DFT results

When the (10-10) surface of ScAl2 (space group P63/mmc) (9.2 Å film) is calculated with HISS, the work function φ is 3.62 eV.
When Tl2MnBr6 (space group No. 225) is calculated with PBEsol+SOC, the max. atomic spin moment ms is 2.905 μ_B and the maximum absolute local orbital moment is 0.055 μ_B.
We ran r2SCAN on a (0 1 0)-oriented GeSi5 surface (space group No. 31) (slab thickness 11.6 Å, H-passivated) and found that its electron affinity χ is 3.66 eV.
When Ag2CuSn (space group No. 6) is calculated with PBEsol, the ΔEf is 0.01 eV atom⁻¹.
When a (1 0 0)-oriented BaMgO2 surface (space group No. 129) (thickness t = 5.9 Å) is calculated with MACE-MPA-0 (machine-learned potential), the surface energy σ is 0.92 J/m².
We ran r2SCAN on Pb substituting for Al in hcp Al (space group P63/mmc) (1 in 48) and found that its density of states within about 0.4 eV of the Fermi energy is 0.411 states/eV per atom.
When an isolated sheet of ordered Sn0.5Ge0.5SSe (space group No. 8) (1-layer-thick film) is calculated with r2SCAN+D3(BJ), the directional harmonic mean hole mass ⟨1/mh*⟩⁻¹ is 0.542 m_0.
We ran r2SCAN+rVV10 on SnBiTe3 (space group No. 162) and found that its a-axis lattice constant is 7.512 Å, its c is 7.424 Å, its density ρ is 6.503 g/cm³, its average nearest-neighbor distance ⟨dNN⟩ is 2.847 Å and its average distance d_avg from Sn to the 4 nearest atoms is 2.762 Å.